Formula & Space group & System & Theory & Remark & Result \\
\hline
(11$\bar{2}$0) Cu$_{2}$Ca$_{2}$AsSb surface & P$\bar{6}$m2 & 6.4-Å-thick slab & HSE06 hybrid DFT & - & ionization energy 4.56 eV \\
(010) calcium dioxide surface & Pna2$_{1}$ & 5.4-Å-thick slab & DFT (PBEsol) & - & ionization energy 3.17 eV \\
Mg$_{6}$SSe$_{5}$ & P31m & - & r2SCAN meta-GGA & - & bulk modulus 52 GPa \\
Rb2KCoH6 & Fm-3m & neutral H interstitial, 40-atom cell, from the pure elements & DFT-LDA & doubtful: it includes the strain energy of another functional's geometry & formation energy 0.71 eV \\
ZrHfIBr$_{3}$Cl$_{2}$ & P1 & - & DFT-LDA & doubtful & density of states within about 0.4 eV of the Fermi level 0.527 states/eV per atom \\
(001) NiTiSc surface & Pnma & 3.7-Å-thick slab & r2SCAN meta-GGA & - & work function 2.75 eV \\
6H-FeBaO$_{3}$ & - & Ta incorporated on the Fe sublattice (TaFe) (site 2 of 2), sublattice concentration 1/6 & HSE06 hybrid DFT & - & density of states within about 0.4 eV of the Fermi level 0.003 states/eV per atom; net spin moment of the cell 21 μB; largest spin moment on one atom 4.088 μB \\
Bi2In2Sb2Te9 & C2/m & - & rVV10 & - & formation energy -0.19 eV per atom \\
MgBa$_{8}$ & I4/mmm & - & PET-MAD-S 1.6 (machine-learned potential) & - & shear modulus (Hill average) 5.92 GPa; Young's modulus (Hill average) 14.76 GPa; elastic constant C11 14.10 GPa; elastic constant C12 7.11 GPa; elastic constant C13 7.98 GPa; elastic constant C33 13.15 GPa \\
ordered AlP$_{0.6}$Sb$_{0.4}$ & Imm2 & - & DFT (PBEsol) & - & hole mass (harmonic mean over directions) 0.324 m_e; shear modulus (Hill average) 37.71 GPa; Young's modulus (Hill average) 96.08 GPa; Poisson's ratio (Hill average) 0.274; Vickers hardness (empirical estimate) 5.694 GPa \\
(100) RhScLaSi$_{2}$ surface & I$\bar{4}$m2 & 6.2-Å-thick slab & HISS & - & calculated band gap 0.00 eV \\
(101) CrTi$_{2}$ surface & I4/mmm & 11.6-Å-thick slab & r2SCAN+rVV10 & - & density of states within about 0.2 eV of the Fermi level 1.481 states/eV per atom \\
ordered Zr$_{0.5}$Ti$_{0.5}$Se$_{2}$ & C2/m & - & HSE06+D3(BJ) & - & calculated band gap 0.42 eV \\
Ru$_{2}$Ti$_{3}$ & P4/mmm & - & DFT-LDA & doubtful: it includes the strain energy of another functional's geometry & formation energy -0.62 eV per atom \\
YSbS$_{3}$ & P2$_{1}$/m & Pb incorporated on the Sb sublattice (PbSb), sublattice concentration 1/6 & OFR2 & - & calculated widest gap near the Fermi level 0.969 eV; calculated gap between filled and empty levels 0.000 eV \\
Co$_{9}$Ir & P$\bar{6}$m2 & - & DFT (PBEsol) & - & density of states within about 0.4 eV of the Fermi level 1.066 states/eV per atom; spin polarisation near the Fermi level -31.86 %; largest spin moment on one atom 1.661 μB \\
ZnSn$_{4}$MgO$_{6}$ & - & neutral antisite Mg on the Sn sublattice (MgSn) (site 3 of 4) in a sheet, 36 atoms per supercell, pure elements as reference & vdW-DF2 & doubtful: it includes the strain energy of another functional's geometry & formation energy -2.48 eV \\
LaPd5Al2 & I4/mmm & (100) surface, 10.4 Å film & HSE06 hybrid DFT & - & work function 4.06 eV \\
(100) CuPd$_{2}$Hf surface & Pmmn & 9.1-Å-thick slab & OFR2 & - & work function 4.43 eV \\
SnVSe$_{4}$ & C2/m & two-dimensional (2D) nanosheet, 2-layer stack & r2SCAN meta-GGA & - & magnetic moment 0.18 μB per atom \\
La2O3-type diuranium trinitride & - & S incorporated on the N sublattice (SN) (4-fold site), sublattice concentration 1/18 & HSE03 & - & net spin moment of the cell 19 μB; largest spin moment on one atom 1.481 μB \\
RuCoSrGe$_{2}$ & I$\bar{4}$m2 & - & HISS & - & density of states within about 0.4 eV of the Fermi level 0.331 states/eV per atom \\
Ta10Nb3 & P-1 & neutral Nb vacancy (site 2 of 2), 26-atom cell, Ta-rich & DFT (PBEsol) & - & formation energy 3.18 eV \\
Sn$_{6}$GaIn$_{8}$ & R$\bar{3}$ & Si incorporated on the In sublattice (SiIn) (13-fold site), sublattice concentration 1/16 & DFT (PBEsol) & - & density of states within about 0.4 eV of the Fermi level 0.479 states/eV per atom \\